First-principles data

Formula  Symmetry  Case  Functional  Remark  Arsenic-75 quadrupolar coupling constant CQ [MHz]  Atomic spin population (Voronoi partitioning) [electrons]
ZB GaAs  -  Cr_Ga, charge 0, spin 3/2, about C3v symmetry, nucleus: As with 3 Ga at 2.44 to 2.47 Å and 1 Cr at 2.46 Å, 2.46 Å from the atom with the most spin, mean of 3 alike  PBEsol on HSE06 geometries  -  -48.0  -0.077
cubic diamond (C)  -  As_C-C_i, charge 0, spin 1/2, about Cs symmetry, nucleus: As with 5 C at 1.79 to 2.01 Å, part of the defect, 2.41 Å from the atom with the most spin  r2SCAN on HSE06 geometries  its atoms moved far from the named sites  -35.4  0.004
wurtzite GaN  P63mc  As on N's site next to Mg on Ga's site, charge 0, spin 1/2, about C3v symmetry, nucleus: As with 3 Ga at 2.28 to 2.29 Å and 1 Mg at 2.52 Å, part of the defect and with the most spin  PBEsol on HSE06 geometries  -  170  0.426